When the (0001) SnMg₃ surface (P6₃/mmc, hexagonal) (10.3 Å slab) is calculated with DFT (LDA), the work function is 3.5 eV.

When the (001) NaCl-type potassium iodide surface (14.0 Å slab) is calculated with DFT (PBEsol), the mean nearest-neighbor separation is 3.479 Å, the film thickness (nucleus to nucleus) is 10.58 Å and the shortest nearest-neighbor distance is 3.460 Å.

When Mo substituting for V in V2AlC MAX phase (P63/mmc) (1 in 16) is calculated with DFT (PBE), the DOS within ~0.4 eV of E_F is 0.567 states/eV per atom.

When the (010) TaTiSi₄ surface (Amm2, orthorhombic) (5.3 Å slab) is calculated with DFT (PBEsol), the mean nearest-neighbor separation is 2.490 Å, the film thickness (nucleus to nucleus) is 3.834 Å and the shortest nearest-neighbor distance is 2.390 Å.

When a film with its surfaces parallel to the (110) planes of nickel monoaluminide (thickness ~14 Å, Pt replacing the outermost Al atoms) is calculated with vdW-DF-C09, the work function is 5.1 eV.

When a neutral W vacancy defect (VW) (site 2 of 2) in W₃NbSe₈ (P-6m2, hexagonal) (supercell of 36 atoms) is calculated with GFN1-xTB (tight binding), the DOS within ~0.4 eV of E_F is 0.569 states/eV per atom.

When the (110) zincblende aluminum phosphide surface (11.6 Å slab) is calculated with HSE06@PBE, the calculated E_gap is 1.9 eV. In experiments on bulk AlP (F-43m), the band gap is 2.42 eV (298 K).

When the (100) thorium diantimonide surface (P4/nmm, tetragonal) (10.9 Å slab) is calculated with r²SCAN+rVV10, the DOS within ~0.2 eV of E_F is 0.482 states/eV per atom.

When a freestanding sheet of ZrHf₂S₅Te (Cm, monoclinic) (layer count 2) is calculated with PBE+D3(BJ), the cleaving energy is 0.4 J m⁻².

We ran rVV10 on TiZrS₄ (P-3m1, trigonal) and found that its calculated widest band gap in the vicinity of the Fermi level is 0.254 eV and its calculated highest occupied to lowest unoccupied eigenvalue gap is 0.254 eV.

When O-site H (HO) (site 2 of 3) in GeSi₂O₆ (C2, monoclinic) (4.17% H doping) is calculated with HSE06@PBE, the calculated widest band gap in the vicinity of the Fermi level is 2.710 eV, the calculated highest occupied to lowest unoccupied eigenvalue gap is 1.899 eV, the total spin magnetic moment of the cell is 1 Bohr magnetons and the max. atomic spin moment m_s is 0.211 Bohr magnetons.

When Zr substituting for Hf in TiHfCN (R3m) (1 in 7) is calculated with DFT (r2SCAN), the lattice constant a is 3.147 Å, the c is 15.39 Å, the average nearest-neighbor distance at the 6-coordinate dopant site is 2.275 Å and the change in average atomic volume is 0.370 %.

When a neutral S vacancy defect (VS) (site 2 of 3) in a sheet of ZrSSe (24-atom cell, μ_i = μ_i(pure element)) is calculated with PW91 (remark: doubtful: it includes the strain energy of another functional's geometry), the formation energy is 3.0 eV.

When a neutral Ge vacancy defect (VGe) (site 1 of 4) in Ge₂SiN₄ (Pm, monoclinic) (supercell of 42 atoms) is calculated with DFT (LDA), the total spin magnetic moment of the cell is 4 Bohr magnetons and the max. atomic spin moment m_s is 0.999 Bohr magnetons.

When the (010) zirconium disulfide surface (P2₁/c, monoclinic) (9.5 Å slab) is calculated with PBE0@PBE, the calculated min. direct gap is 2.779 eV.

When Sc₃In₂Ga₃BAl₃N₁₂ (P3, trigonal) is calculated with r²SCAN+D3(BJ)-ATM, the harmonic mean of the directional hole effective masses is 0.787 m0 and the ΔE_mix vs. P31m Sc₃Ga₅BAl₃N₁₂ and P31m Sc₃In₅BAl₃N₁₂ is -15.62 meV/atom.